We ran PBEsol on Al2GeS (space group I-42d) (-1% (110) biaxial strain) (remark: without LO-TO splitting) and found that its highest zone-center phonon frequency is 392 cm-1. We ran TASK on Ti2CuPd5 (space group I4/mmm) (-1.2% (001) biaxial strain) and found that its net magnetic moment is 0.2 μB/atom.